formula & space group & method & result & experimental value \\
\hline
InSeCl & R3m, #160 & a calculation of effective masses (r²SCAN on HSE06+D3's structure, without spin-orbit coupling) & hole mass in the lightest direction 0.71 mₑ; holes' distance to the next band at their edge 0.00 eV; electrons' least distance to the next band, among the states near their edge 2.90 eV; holes' least distance to the next band, among the states near their edge 0.00 eV & - \\
YAuO2 & R-3m, #166 & HSE06 & theoretical least direct gap 3.60 eV; density 8.02 g/cm³; energy above competing phases 30 meV/atom & - \\
(NO2)ClF4 & C2/m, #12 & r²SCAN+D4 & volume 13.7 Å³/atom & - \\
ThCr2Si2-type LaIr2Si2 & - & r2SCAN & density 10.90 g/cm³; energy above competing phases -89 meV/atom; cohesive energy 6.63 eV/atom; states at Fermi level 0.31 per eV per atom & - \\
LuRh3B2 & P6/mmm, #191 & PBE, from the Fermi surface & mean plasma frequency 4.74 eV & - \\
GeBrCl & Pmn21 & optB88-vdW & volume 28.1 Å³/atom & - \\
BaMgGe & P4/nmm, #129 & HSE06 & theoretical band gap 0.00 eV & - \\
perovskite SrVO3 & - & r2SCAN & density 5.47 g/cm³; energy above competing phases -15 meV/atom; cohesive energy 6.04 eV/atom; states at Fermi level 0.27 per eV per atom & - \\
ZnAl2As4 & Pna21, #33 & HSE06 & theoretical least direct gap 2.11 eV & - \\
alpha-Th & - & r²SCAN+rVV10 & density 12.30 g/cm³; cohesive energy 6.36 eV/atom; states at Fermi level 1.123 per eV per atom & density = 11.7 g/cm³ (fcc (α)), cohesive energy = 602 kJ/mol (standard enthalpy of atomisation) \\
CuGa5Se8 & P-4, #81 & r2SCAN & energy of formation -0.66 eV/atom & - \\
CuAuI2 & I-42d, #122 & r²SCAN+rVV10 & mean electron mass 0.12 m_e & - \\